Task: estimate the SevenNet-l3i5 (machine-learned potential) result for PtBaTeO6 (P312, #149).
Answer: elastic constant C44 34.11 GPa, Poisson's ratio (Hill) 0.343, longitudinal sound velocity vl (polycrystalline) 4.515 km/s, isotropic aggregate VS 2.208 km/s and elastic Debye temperature θD 293.1 K

Q: What does CHGNet 0.3.0 (machine-learned potential) give for VHfTaO6 (P42nm)?
A: The elastic constant C44 is 50.71 GPa, the Poisson's ratio (Hill) is 0.360, the longitudinal sound velocity vl (polycrystalline) is 5.924 km/s, the isotropic aggregate VS is 2.769 km/s and the elastic Debye temperature θD is 406.4 K.

Q: What does MACE-MPA-0 (machine-learned potential) give for In2Mg6Sr (P4/mmm, #123)?
A: The elastic constant C44 is 22.82 GPa, the maximum zone-centre vibrational frequency of the computational cell is 219.1 cm⁻¹, the Poisson's ratio (Hill) is 0.312, the longitudinal sound velocity vl (polycrystalline) is 4.033 km/s, the isotropic aggregate VS is 2.108 km/s and the elastic Debye temperature θD is 237.0 K.

Q: What does SevenNet-l3i5 (machine-learned potential) give for Cr5Ir (P4/mmm)?
A: The elastic constant C44 is 45.31 GPa, the Poisson's ratio (Hill) is 0.393, the longitudinal sound velocity vl (polycrystalline) is 5.012 km/s, the isotropic aggregate VS is 2.104 km/s and the elastic Debye temperature θD is 306.7 K.

Q: What does PET-MAD-S 1.6 (machine-learned potential) give for CuYCd (P-62m, #189)?
A: The elastic constant C44 is 50.68 GPa, the maximum zone-centre vibrational frequency of the computational cell is 175.7 cm⁻¹, the Poisson's ratio (Hill) is 0.306, the longitudinal sound velocity vl (polycrystalline) is 3.902 km/s, the isotropic aggregate VS is 2.064 km/s and the elastic Debye temperature θD is 250.2 K.

Task: estimate the PET-OMAD-S (machine-learned potential) result for ZnTi3N (P6_3/mmc, #194).
Answer: elastic constant C44 44.62 GPa, Poisson's ratio (Hill) 0.287, longitudinal sound velocity vl (polycrystalline) 6.374 km/s, isotropic aggregate VS 3.481 km/s and elastic Debye temperature θD 487.3 K

Q: What does MACE-MPA-0 (machine-learned potential) give for CoNi4 (I4/m)?
A: The elastic constant C44 is 143.1 GPa, the Poisson's ratio (Hill) is 0.292, the longitudinal sound velocity vl (polycrystalline) is 6.364 km/s, the isotropic aggregate VS is 3.450 km/s and the elastic Debye temperature θD is 516.1 K.

Task: estimate the MACE-MPA-0 (machine-learned potential) result for Ni3Co5Fe2 (P3m1, #156).
Answer: elastic constant C44 45.86 GPa and Poisson's ratio (Hill) 0.342

Task: estimate the PET-OMAD-S (machine-learned potential) result for YSr4Te5 (I4/m, #87).
Answer: elastic constant C44 14.52 GPa, Poisson's ratio (Hill) 0.248, longitudinal sound velocity vl (polycrystalline) 3.623 km/s, isotropic aggregate VS 2.099 km/s and elastic Debye temperature θD 214.1 K

Task: estimate the PET-MAD-S 1.6 (machine-learned potential) result for RhHfAs (P-62m, #189).
Answer: elastic constant C44 77.73 GPa, Poisson's ratio (Hill) 0.315, longitudinal sound velocity vl (polycrystalline) 4.668 km/s, isotropic aggregate VS 2.427 km/s and elastic Debye temperature θD 319.8 K

Task: estimate the HSE result for CdLi2SiTe4 (I-42m, #121).
Answer: elastic constant C44 13.38 GPa, Poisson's ratio (Hill) 0.309, longitudinal sound velocity vl (polycrystalline) 3.189 km/s, isotropic aggregate VS 1.677 km/s and elastic Debye temperature θD 178.9 K

Task: estimate the DFT-LDA result for GaAuTe2 (I-42d, #122).
Answer: elastic constant C44 25.62 GPa, maximum zone-centre vibrational frequency of the computational cell 209.9 cm⁻¹, Poisson's ratio (Hill) 0.360, longitudinal sound velocity vl (polycrystalline) 3.406 km/s, isotropic aggregate VS 1.591 km/s and elastic Debye temperature θD 173.3 K